DFT (r2SCAN) run on Mn3FeCo4 in P4/mmm finished: density ρ = 8.25 g/cm^3, energy above the lowest-energy combination of other phases = 48 meV/atom, cohesion energy = 4.31 eV/atom, Fermi-level density of states = 0.64 per eV per atom
r2SCAN+rVV10 run on tetragonal Li2ZnSiTe4 in I-42m, #121 finished: density ρ = 4.52 g/cm^3, energy above the lowest-energy combination of other phases = 29 meV/atom, cohesion energy = 3.06 eV/atom